crystal, symmetry, method, remark, incompressibility [GPa]
orthorhombic Na2HgBi, "Cmcm, no. 63", SevenNet-0 (machine-learned potential), doubtful: it relaxed to a cell whose proportions differ from the given one's by over 8%, 16
Mg4Al, Immm, DFT (PBEsol), -, 43